Computed values

Formula; Case; Functional; Remark; Result
wurtzite AlN with B on 4.17% of the cation sites; (0001) film at -3% biaxial strain, one quasi-random Al46B2N48 cell, uniform polarization reversal through the layered hexagonal structure; DFT-PBEsol; not checked against measurements; "switching barrier 624.4 meV per formula unit; energy of the reversed state relative to the start, with the dopants left in place 0.0 meV per formula unit"
reaction Ru(chd)* + O* → Ru* + cyclo[CH(O)CH2CH2CHCHCH]* on Ru(0001); chd: 1,3-cyclohexadiene; harmonic transition-state theory on r2SCAN+rVV10//rev-vdW-DF2; the same calculation in rev-vdW-DF2 missed its lab check on barriers; "log10 of the forward rate constant in s⁻¹ (200 °C, per site at unit coverages) -11.5; log10 of the forward rate constant in s⁻¹ (300 °C, per site at unit coverages) -7.4; log10 of the forward rate constant in s⁻¹ (400 °C, per site at unit coverages) -4.6; log10 of the backward rate constant in s⁻¹ (300 °C, per site at unit coverages) 0.1"
V_N near the Si4O5N2/Si(001) interface; interface 1, depth 0.4 Å into a-Si4O5N2, 3 silicon neighbors; HISS; "one site in one model; shallow levels aren't counted; the defect moves or rebonds away from this site"; "stable charge with the Fermi level at the VBM of Si 1 e; stable charge with the Fermi level at the CBM of Si 0.00 e"
Al(C2H5)3Cl* dissociation to Al(C2H5)3* + Cl* on the CoAl(110) surface exposing both Al and Co; -; harmonic transition-state theory on rev-vdW-DF2; this method missed its lab check on barriers; "log10 of the forward rate constant in s⁻¹ (200 °C) 11.7; log10 of the forward rate constant in s⁻¹ (300 °C) 11.8; log10 of the forward rate constant in s⁻¹ (400 °C) 11.9; log10 of the backward rate constant in s⁻¹ (300 °C, per site at unit coverages) 6.7"